DFT results

Crystal & Theory & Calculated band gap Eg [eV] & observed \\
\hline
zinc-blende AlAs & DFT-PBEsol & 1.39 & band gap 2.15 eV (300 K) \\